First-principles data

formula; symmetry; system; method; remark; result
tetragonal rutile SnO2; -; N incorporated on the O sublattice next to In incorporated on the Sn sublattice (NO–InSn), charge +3, spin 1/2, about C1 symmetry, nucleus: O with 1 N at 1.36 Å and 2 Sn at 2.24 Å, 1.36 Å from the atom with the most spin; r2SCAN on HSE06 geometries; -; "¹⁷O quadrupole coupling constant -12.2 MHz; Voronoi spin population of the atom 0.089 electrons"
rutile TiO2; -; Mo incorporated on the Ti sublattice (MoTi), charge 0, spin 1, about C2h symmetry, nucleus: O with 2 Ti at 1.96 to 1.97 Å and 1 Mo at 1.99 Å, 1.99 Å from the atom with the most spin, mean of 2 alike; r2SCAN on HSE06 geometries; -; "¹⁷O quadrupole coupling constant 1.44 MHz; Voronoi spin population of the atom 0.025 electrons"
sapphire (Al2O3); -; Ge incorporated on the Al sublattice next to Ge incorporated on the Al sublattice (GeAl–GeAl), charge +1, spin 1/2, about C3 symmetry, nucleus: O with 2 Al at 1.85 to 1.88 Å and 1 Ge at 1.93 Å, 2.25 Å from the atom with the most spin, mean of 3 alike; DD-PBE0 on HSE06 geometries; "this charge is never the stable one; the sign means little, as η is near 1"; ¹⁷O quadrupole coupling constant 3.30 MHz
monoclinic HfO2; P21/c; Ba on Hf's site next to a vacancy of O, charge -1, spin 1/2, on the O site with 3 Hf at a mean 2.08 Å, about C1 symmetry, nucleus: O with 4 Hf at 2.07 to 2.25 Å, 5.52 Å from the atom with the most spin; HSE06; the sign means little, as η is near 1; "¹⁷O quadrupole coupling constant 0.87 MHz; EFG asymmetry (V_xx − V_yy)/V_zz 0.98"
m-ZrO2; -; Ti incorporated on the Zr sublattice next to Si incorporated on the Zr sublattice (TiZr–SiZr), charge -1, spin 1/2, about C1 symmetry, nucleus: O with 1 Ti at 2.01 Å and 2 Zr at 2.08 to 2.12 Å, 2.01 Å from the atom with the most spin; r2SCAN on HSE06 geometries; -; "¹⁷O quadrupole coupling constant -1.08 MHz; Voronoi spin population of the atom 0.009 electrons"
ZnGaInO4; P2/m; Re incorporated on the Ga sublattice (ReGa), Ga and Zn ordered in rows, charge +2, spin 1, about Cs symmetry, nucleus: O with 1 Re at 1.96 Å and 3 In at 2.25 to 2.31 Å, 1.96 Å from the atom with the most spin; r2SCAN on HSE06 geometries; -; "¹⁷O quadrupole coupling constant -2.32 MHz; Voronoi spin population of the atom 0.121 electrons"
ordered Hf0.5Zr0.5O2; Pc; Ta incorporated on the Hf sublattice next to Mg incorporated on the Hf sublattice (TaHf–MgHf), polar orthorhombic phase, Hf and Zr in alternate (001) planes, charge -2, spin 1/2, about C1 symmetry, nucleus: O with 1 Ta at 2.05 Å, 1 Zr at 2.13 Å and 1 Hf at 2.16 Å, 2.05 Å from the atom with the most spin; r2SCAN on HSE06 geometries; -; "¹⁷O quadrupole coupling constant 2.40 MHz; Voronoi spin population of the atom 0.037 electrons"
zincite (ZnO); -; Mo incorporated on the Zn sublattice (MoZn), charge +3, spin 1/2, about Cs symmetry, nucleus: O with 1 Mo at 1.79 Å and 2 Zn at 2.13 to 2.14 Å, 1.79 Å from the atom with the most spin; r2SCAN on HSE06 geometries; -; "¹⁷O quadrupole coupling constant -0.62 MHz; Voronoi spin population of the atom -0.012 electrons"
hafnon (HfSiO4); -; Si antisite on the Hf site next to La incorporated on the Hf sublattice (SiHf–LaHf), charge -2, spin 1/2, about C1 symmetry, nucleus: O with 1 Si at 1.63 Å and 1 Hf at 2.09 Å, 2.2 Å from the atom with the most spin; r2SCAN on HSE06 geometries; the sign means little, as η is near 1; ¹⁷O quadrupole coupling constant 2.99 MHz
rock-salt MgO; -; O monovacancy next to Li incorporated on the Mg sublattice (VO–LiMg), charge 0, spin 1/2, about C4v symmetry, nucleus: O with 5 Mg at 2.06 to 2.10 Å and 1 Li at 2.15 Å, 4.78 Å from the atom with the most spin, mean of 4 alike; r2SCAN on HSE06 geometries; -; "¹⁷O quadrupole coupling constant -0.52 MHz; Voronoi spin population of the atom 0.015 electrons"
tetragonal SrTiO3; I4/mcm; Mo on Ti's site, charge +1, spin 1/2, about C1 symmetry, nucleus: O with 1 Mo at 1.94 Å, 1 Ti at 2.02 Å and 2 Sr at 2.72 to 2.76 Å, 1.94 Å from the atom with the most spin; r2SCAN on HSE06 geometries; some of the distortion may be the host's own; "¹⁷O quadrupole coupling constant -1.57 MHz; Voronoi spin population of the atom 0.053 electrons"
cubic Y2O3; Ia-3; Al incorporated on the Y sublattice (AlY), charge -1, spin 1/2, on the Y site with 6 O at a mean 2.28 Å, about C1 symmetry, nucleus: O with 4 Y at 2.21 to 2.28 Å, 4.14 Å from the atom with the most spin; DD-PBE0 on HSE06 geometries; the sign means little, as η is near 1; ¹⁷O quadrupole coupling constant -0.85 MHz